Compound & System & Method & Bond length B-H (at the defect) [Å] & Net spin moment [μB] \\
\hline
zinc-blende SiC & complex formed by a boron atom occupying a carbon lattice site and a hydrogen interstitial (B_C–Hᵢ), 3C structure, 0 charge state, C2v site symmetry & r²SCAN & 1.184 & 0 \\